Calculated properties

Crystal	Symmetry	System	Method	Remark	Result
MnFe$_3$PtNi$_3$	Cm	-	MACE-MPA-0 (machine-learned potential)	not the ground state	G$_{VRH}$ 74.85 GPa; modulus of elasticity (Hill average) 196.2 GPa; Poisson's ratio (Hill) 0.311; isotropic aggregate V$_P$ 5.189 km s⁻¹; v$_t$ (polycrystal) 2.720 km s⁻¹; θ$_D$ from elastic constants 393.7 K
ZnGaAsS	R3m	+1.6% biaxial strain in the (0001) plane, other dimensions held	r2SCAN	-	strain energy E$_s$ 6.027 meV/atom; ⟨σ$_∥$⟩ (tension positive) 2.733 GPa